DFT results

According to r2SCAN+rVV10, the band of the O-H stretch of weakly hydrogen-bonded OH bonded to Si (one mode per cell) at the reacting site before the step O-Ru(C5H5)* + H2O → O-Ru(OH)* + CpH (earlier: RuCp2 binds at O-H and loses Cp as CpH) on α-cristobalite SiO2(101) with a single-silanol density of 4.9 nm⁻² (cell area 1.6 nm²) (remark: such values missed their lab check in r2SCAN+rVV10) has a harmonic vibrational frequency of 3678 cm^-1 and a harmonic vibrational frequency upon H-to-D isotopic substitution of 2679 cm^-1.